Calculated properties

Na2Sc(CO3)(PO4) [P21/m] by PBE0 -> magnetic moment 0.00 μB/atom
MnSc4Se7 [Cm] by r2SCAN meta-GGA -> magnetic moment 0.00 μB/atom
Rh2O3(II)-type alumina by r2SCAN meta-GGA -> magnetic moment 0.00 μB/atom
strontium metaborate [Pbcn] by r2SCAN meta-GGA -> magnetic moment 0.00 μB/atom
Ag2CdSiS4 [Pmn21] by r2SCAN meta-GGA -> magnetic moment 0.00 μB/atom
Ca3YTi4O12 [Pm] by r²SCAN+rVV10 (remark: the magnetic order is undecided) -> magnetic moment 0.05 μB/atom
tantalum [Im-3m] by r2SCAN meta-GGA -> magnetic moment 0.00 μB/atom
α-As2Te3 [C2/m] by r²SCAN+D4 -> magnetic moment 0.00 μB/atom
YRu2 intermetallic [P63/mmc] by r2SCAN meta-GGA -> magnetic moment 0.00 μB/atom
zirconium copper oxide (Zr4CuO2) [Cmcm] by r2SCAN meta-GGA -> magnetic moment 0.00 μB/atom
Cs2SnAs2 [Ibam] by r²SCAN+rVV10 -> magnetic moment 0.00 μB/atom
TlSc(SO4)2 [P-3m1] by r²SCAN+rVV10 -> magnetic moment 0.00 μB/atom
holmium thallium antimonide (Ho5Tl2Sb2) [Cmce] by r2SCAN meta-GGA (remark: 4f moments left out; the magnetic order is undecided) -> magnetic moment 0.10 μB/atom
dysprosium magnesium chromium sulfide (DyMg2Cr3S8) [R-3m] by r2SCAN meta-GGA (remark: 4f moments left out) -> magnetic moment 0.00 μB/atom
copper zinc germanide (Cu5Zn2Ge) [I4/mmm] by revTPSS -> magnetic moment 0.00 μB/atom
Hf4WN4 [I4/m] by r2SCAN meta-GGA -> magnetic moment 0.00 μB/atom